Simulation summary

phosphorus substituted on the hafnium site at the 180° domain wall on (010) in ferroelectric Pca2_1 Hf0.5Zr0.5O2, cations ordered in alternating (001) layers, Pbca-type wall reversing the tetragonal pattern but keeping polar-layer registry, q = +1 defect on the (0, 0, 0) site of the paraelectric parent cell, one per 53 Å² of wall | r2SCAN+rVV10 (remark: not checked against measurements; the defect partly reverses its neighbours; uncorrected for its images' field, which can attract the wall) | binding energy to the wall (positive if they attract) -0.040 eV | size of its energy difference between the two domains 0.000 eV
wurtzite ZnO with Y replacing Zn at the 180° domain wall on (21-30), IDB* wall with one kink per 2.5 unit cells, moving by kink propagation, q = +1, wall area per defect 89 Å² | LDA on r2SCAN+rVV10 geometries (remark: not checked against measurements; uncorrected for its images' field, which can attract the wall) | binding energy to the wall (positive if they attract) 0.149 eV | size of its energy difference between the two domains 0.000 eV
Ca in place of Zn at the 180° domain wall on (21-30) in wurtzite ZnO, an IDB* with a kink every 2½ cells, whose step moves those kinks, charge 0, one defect per 89 Å² of wall | PBEsol on r2SCAN+rVV10 geometries (remark: not checked against measurements) | binding energy to the wall (positive if they attract) 0.080 eV | size of its energy difference between the two domains 0.000 eV
aluminum substituted on the hafnium site at the 180° domain wall on (010) in ferroelectric Pca2_1 Hf0.5Zr0.5O2, in-register polar layers, tetragonal pattern unchanged, c-axis alternating cation layers, biaxial strain -2% normal to the polar axis, defect charge -1, non-polar parent-cell position (0, 0, 0), 1 defect/53 Å² of wall | LDA on r2SCAN+rVV10 geometries (remark: not checked against measurements; the wall doesn't stay at some places; uncorrected for its images' field, which can attract the wall) | binding energy to the wall (positive if they attract) 0.250 eV
wurtzite AlN with P replacing N at the 180° domain wall on (10-10), zigzag inversion domain boundary (IDB*), charge state q = 0, one defect per 185 Å² of wall | PBEsol on r2SCAN+rVV10 geometries (remark: not checked against measurements) | binding energy to the wall (positive if they attract) 0.036 eV | size of its energy difference between the two domains 0.000 eV
a vacancy of O at the 180° domain wall on (110) in tetragonal PbTiO3, with a and b clamped to SrTiO3, charge +2, defect at (0.5, 0.5, 0) of the non-polar parent's cell, one defect per 91 Å² of wall | LDA on r2SCAN+rVV10 geometries (remark: not checked against measurements; uncorrected for its images' field, which can attract the wall) | binding energy to the wall (positive if they attract) 0.260 eV | size of its energy difference between the two domains 0.004 eV
Y in place of Hf paired with a vacancy of O at the 180° domain wall on (110) in polar orthorhombic (Pca21) Hf0.5Zr0.5O2, with the tetragonal pattern reversed and the polar layers in register, cations ordered in planes that alternate along c, charge +1, defect at (0, 0, 0) and (0.25, -0.25, 0.25) of the non-polar parent's cell, 3-fold O site, one defect per 74 Å² of wall | LDA on r2SCAN+rVV10 geometries (remark: not checked against measurements; uncorrected for its images' field, which can attract the wall) | binding energy to the wall (positive if they attract) 0.914 eV | size of its energy difference between the two domains 0.000 eV